trigonal RbSc$_{2}$B$_{2}$O$_{2}$ (space group No. 164) by r²SCAN → K$_{0}$ 132 GPa
trigonal Pb$_{6}$Sc$_{7}$Hf$_{8}$N$_{12}$ (space group No. 162) by r²SCAN → modulus of rigidity 42 GPa, elastic modulus 108 GPa
rhombohedral NiB$_{4}$ (space group No. 166) by r²SCAN → cell volume per atom 7.3 A^3/atom
cubic CoAl$_{2}$ (space group No. 225) by r²SCAN → charge-current spin polarization P$_{j}$ (majority spin positive) 0.00 %, smallest unscreened plasma frequency for any polarisation direction 6.55 eV, max. eigenvalue of the ω$_{p}$ tensor 6.55 eV, resistivity scaling figure of merit ρ$_{0}$ × λ 7.7 10⁻¹⁶ Ω m², best-axis ρλ product 7.7 10⁻¹⁶ Ω m², worst-axis ρλ product 7.7 10⁻¹⁶ Ω m²
CaNbO3 (space group Pnma), (012) surface by r²SCAN (remark: perhaps lowered by a distortion) → E$_{surf}$ 1.29 J/m2
(310) monoclinic Ba$_{5}$SrMg$_{2}$Si$_{4}$O$_{16}$ surface (space group No. 5) by r²SCAN → E$_{surf}$ 0.93 J/m2
rhombohedral GaTi$_{32}$O$_{16}$ (space group No. 160) by r²SCAN → D$_{calc}$ 5.13 g/cc, energy above the lowest-energy combination of other phases 45 meV atom⁻¹, atomization energy per atom 5.97 eV/atom, density of states at the Fermi level 0.33 per eV per atom
trigonal Y$_{18}$FeMo$_{5}$O$_{36}$ (space group No. 147) by r2SCAN+U → formation enthalpy -3.46 eV/atom
cubic Ba$_{2}$RuH$_{6}$ (space group No. 225) by r2SCAN+rVV10 → mean specific surface energy of the Wulff polyhedron 0.55 J/m2, area fraction of the dominant facet family in the Wulff shape 100 %, flatness of the crystal's equilibrium form 1, degree of elongation of the equilibrium particle shape 1, equilibrium morphology sphericity 0.85, nanoparticle formation energy (size 5 nm) -0.607 eV/atom
rhombohedral Sc$_{8}$Ti$_{7}$N$_{14}$ (space group No. 166) by r²SCAN → modulus of rigidity 164 GPa, elastic modulus 399 GPa
triclinic La$_{7}$Cu$_{8}$RhO$_{16}$ (space group No. 2) by r2SCANh → calculated bandgap energy 2.80 eV
delafossite CuCoO2 (space group R-3m), no spin by r2SCAN+U → calculated minimum vertical gap between the valence and conduction bands 2.43 eV